First-principles data

Compound, Space group, Case, Functional, Remark, Surface energy [J/m2]
GaAlAsSb, Pmm2, "(010) surface, 14.6 Å film", HSE06, -, 0.62
K2MnCl4Br2, I4/mmm, "(101) surface, 22.6 Å film", r2SCAN, -, 0.09
La₃Ir(1 0 0) slab, #62, 7.3 Å film, HSEsol+SOC, doubtful: it includes the strain energy of another functional's geometry, 1.02
RbLi2F3, Immm, "(100) surface, 9.6 Å film", LDA, doubtful: it includes the strain energy of another functional's geometry, 0.56
Ir₂CuO₆(1 0 0) slab, #136, 4.5 Å film, PBEsol, -, 1.61
Ni₅Ge(1 0 0) slab, #65, 7.1 Å film, r2SCAN, -, 2.20
BeTlCl3, C2/m, "(110) surface, 20.4 Å film", r2SCAN, -, 0.13
Ca₂PtAu(0 1 0) slab, #11, 4.4 Å film, HSE06, doubtful: it includes the strain energy of another functional's geometry, 0.83
TaWN, P4/nmm, "(100) surface, 7.7 Å film", SevenNet-0 (machine-learned potential), -, 2.75
MgHfAs₂(112̄0) slab, #160, 5.7 Å film, r2SCAN, -, 1.19
Cd₃Hg₂Te₅(1 0 0) slab, #44, 9.2 Å film, PBEsol, -, 0.23
SrGeF₆(1 1 0) slab, #225, 5.9 Å film, PET-MAD-S 1.6 (machine-learned potential), -, 0.54
CaNiSi₂(0 0 1) slab, #63, 5.8 Å film, PBEsol, -, 1.43
SrMg₂Zn₂In₂(112̄0) slab, #166, 11.5 Å film, GAM, doubtful: it includes the strain energy of another functional's geometry, 0.26
Ta₃Nb₂VC₆(0 1 0) slab, #12, 9.3 Å film, HSE06, doubtful: it includes the strain energy of another functional's geometry, 3.38
CaTiF₆(1 1 0) slab, #225, 11.6 Å film, HSE12s, doubtful: it includes the strain energy of another functional's geometry, 0.56
SrScP, P4/nmm, "(100) surface, 4.2 Å film", r2SCAN, -, 0.78
Ba₂Au₅Ga(1 0 0) slab, #107, 9.8 Å film, optB88-vdW, doubtful: it includes the strain energy of another functional's geometry, 0.81
W3Si4, I4/mmm, "(100) surface, 7.9 Å film", PET-MAD-S 1.6 (machine-learned potential), -, 3.07
UCo, I213, "(110) surface, 13.2 Å film", r2SCAN, "doubtful: the cells may be in different spin or electronic states, so their differences needn't come from the stated change", 2.03
Zr₂In(112̄0) slab, #194, 10.0 Å film, HSE06, doubtful: it includes the strain energy of another functional's geometry, 1.59
YB₂C(0 1 0) slab, #55, 3.4 Å film, PBEsol, -, 2.70
MnFe2F8, I-42m, "(101) surface, 8.7 Å film", WC, not the ground state; doubtful: it includes the strain energy of another functional's geometry, 0.43
RbLuO₂(112̄0) slab, #194, 5.1 Å film, PBEsol, -, 1.11